DFT results

* SrPbHf2O6 (strontium lead hafnium oxide) (Imm2, orthorhombic), neutral oxygen vacancy (VO) (site 1 of 3), 30-atom supercell, referenced to the pure elements: MACE-MPA-0 (machine-learned potential) defect formation energy 6.28 eV
* intermetallic Ba2ZnAl7 (P-4m2, tetragonal), neutral aluminum vacancy (VAl) (site 1 of 5), 40-atom supercell, referenced to the pure elements: HSE06 hybrid DFT (remark: doubtful: it includes the strain energy of another functional's geometry) defect formation energy 1.67 eV
* intermetallic Ti6WIr5 (Cmmm, orthorhombic), neutral iridium vacancy (VIr) (site 2 of 3), 36-atom supercell, referenced to the pure elements: r2SCAN+SOC (remark: doubtful: it includes the strain energy of another functional's geometry) defect formation energy 2.36 eV
* VMo2NbS8 (vanadium molybdenum niobium sulfide) (Cm, monoclinic), neutral sulfur antisite on the molybdenum site (S_Mo) (site 1 of 2), 24-atom supercell, referenced to the pure elements: vdW-DF-C09 (remark: doubtful: it includes the strain energy of another functional's geometry) defect formation energy 4.28 eV
* CdZnS2 (cadmium zinc sulfide) (P3m1, trigonal), neutral cadmium vacancy (VCd) (site 3 of 3), 36-atom supercell, referenced to the pure elements: GGA-PBEsol defect formation energy 3.67 eV
* SrAlVO5 (C2/c), neutral V vacancy, 32-atom cell, from the pure elements: r2SCAN+D3(BJ) defect formation energy 13.01 eV
* ZrRhZnIn (F-43m), neutral Zn vacancy, 32-atom cell, from the pure elements: r2SCAN+SOC defect formation energy 0.28 eV
* Ba2FeTaO6 (barium iron tantalum oxide) (Fm-3m, cubic), neutral iron antisite on the tantalum site (FeTa), 40-atom supercell, referenced to the pure elements: AM05 (remark: not the ground state; doubtful: it includes the strain energy of another functional's geometry) defect formation energy 6.93 eV
* Sc6In2N (scandium indium nitride) (Fm-3m, cubic), neutral native indium interstitial (In_i), 36-atom supercell, referenced to the pure elements: optPBE-vdW (remark: doubtful: it includes the strain energy of another functional's geometry) defect formation energy 3.23 eV
* Cd1 Hg1 Se1 Te1 (R3m, rhombohedral), neutral mercury antisite on the cadmium site (HgCd), 28-atom supercell, referenced to the pure elements: HSE06 hybrid DFT (remark: doubtful: it includes the strain energy of another functional's geometry) defect formation energy 0.70 eV
* Y2NiAl4Si2 (yttrium nickel aluminum silicide) (I4/mmm, tetragonal), neutral nickel antisite on the silicon site (NiSi), 36-atom supercell, referenced to the pure elements: SevenNet-l3i5 (machine-learned potential) defect formation energy 0.03 eV
* intermetallic Zr2Cu2Ga3 (P21/m, monoclinic), neutral gallium antisite on the zirconium site (GaZr) (9-fold site), 28-atom supercell, referenced to the pure elements: r2SCAN meta-GGA defect formation energy 3.18 eV
* Al3 As1 N2 (P3m1, trigonal), neutral nitrogen vacancy (VN) (site 1 of 4), 48-atom supercell, referenced to the pure elements: r2SCAN meta-GGA defect formation energy 3.77 eV
* intermetallic Mo8Ru (I4/mmm, tetragonal), neutral ruthenium antisite on the molybdenum site (RuMo) (next to 8 Mo), Ru-rich case, periodic cell with 27 atoms: HSE06 hybrid DFT (remark: doubtful: it includes the strain energy of another functional's geometry) defect formation energy 0.83 eV
* intermetallic Zr4NbZn5 (P4/mmm, tetragonal), neutral zinc vacancy (VZn) (site 2 of 3), 40-atom supercell, referenced to the pure elements: HSE06 hybrid DFT (remark: doubtful: it includes the strain energy of another functional's geometry) defect formation energy 1.52 eV
* Mo1 Se3 Te1 W1 (P-6m2, hexagonal), neutral selenium antisite on the tungsten site (SeW), 48-atom supercell, referenced to the pure elements: r2SCAN meta-GGA (remark: doubtful: it includes the strain energy of another functional's geometry) defect formation energy 4.83 eV
* C3 Hf5 N3 Zr1 (Amm2, orthorhombic), neutral carbon vacancy (VC) (next to 6 Hf), 24-atom supercell, referenced to the pure elements: PET-OMat-S (machine-learned potential) defect formation energy 1.96 eV
* intermetallic Au2In6Sn (P-3m1, trigonal), neutral gold vacancy (VAu), 36-atom supercell, referenced to the pure elements: r2SCAN meta-GGA defect formation energy 1.30 eV
* intermetallic ZrMnPt2 (P4/mmm, tetragonal), neutral zirconium vacancy (VZr), 32-atom supercell, referenced to the pure elements: r2SCAN+rVV10 (remark: doubtful: it includes the strain energy of another functional's geometry) defect formation energy 2.32 eV
* intermetallic Hf2IrAl3 (R-3m, rhombohedral), neutral iridium vacancy (VIr), 24-atom supercell, referenced to the pure elements: SCAN (remark: doubtful: it includes the strain energy of another functional's geometry) defect formation energy 4.13 eV
* MoNi14Ga (P4/mmm), neutral H interstitial, 32-atom cell, from the pure elements: r2SCAN meta-GGA defect formation energy 0.01 eV
* Zr3TaTe8 (zirconium tantalum telluride) (R-3m, rhombohedral), neutral zirconium vacancy (VZr), 24-atom supercell, referenced to the pure elements: rVV10 defect formation energy 3.87 eV
* Rh3CoNi3Al7 (P1), neutral Co-on-Ni antisite (next to 8 Al, 2 Co and 4 Rh), 28-atom cell, from the pure elements: MACE-MPA-0 (machine-learned potential) defect formation energy 0.05 eV
* intermetallic Hf3TaNi2 (Fmm2, orthorhombic), neutral hafnium vacancy (VHf) (next to 7 Hf, 4 Ni and 4 Ta), 36-atom supercell, referenced to the pure elements: GGA-PBEsol defect formation energy 2.20 eV
* AuInCr4S8 (gold indium chromium sulfide) (F-43m, cubic), neutral indium antisite on the chromium site (InCr), 28-atom supercell, referenced to the pure elements: GGA-PBEsol defect formation energy 0.71 eV
* intermetallic La3ScSn12 (P4/mmm, tetragonal), neutral interstitial nitrogen (N_i), 32-atom supercell, referenced to the pure elements: PET-OMAD-S (machine-learned potential) defect formation energy 0.09 eV
* intermetallic TaCo6Al (P-6m2, hexagonal), neutral interstitial hydrogen (H_i), 24-atom supercell, referenced to the pure elements: r2SCAN meta-GGA defect formation energy -0.18 eV
* intermetallic Ba3MgAg2 (P4/mmm, tetragonal), neutral silver antisite on the magnesium site (AgMg), 24-atom supercell, referenced to the pure elements: PET-OMat-S (machine-learned potential) defect formation energy -0.29 eV
* SrRuGe3 (strontium ruthenium germanide) (P63/mmc, hexagonal), neutral germanium vacancy (VGe), 30-atom supercell, referenced to the pure elements: r2SCAN+SOC (remark: doubtful: it includes the strain energy of another functional's geometry) defect formation energy 1.52 eV
* Sc8Bi3AsTe4 (R-3m), neutral Bi-on-Te antisite (site 2 of 2), 32-atom cell, from the pure elements: BEEF-vdW (remark: doubtful: it includes the strain energy of another functional's geometry) defect formation energy 1.00 eV
* ZrSiC2 (P3m1), neutral Li interstitial, 36-atom cell, from the pure elements: r2SCAN+D3(BJ) defect formation energy 0.59 eV
* V2WB6 (vanadium tungsten boride) (P6/mmm, hexagonal), neutral tungsten antisite on the vanadium site (W_V), 27-atom supercell, referenced to the pure elements: DFT-LDA (remark: doubtful: it includes the strain energy of another functional's geometry) defect formation energy 1.83 eV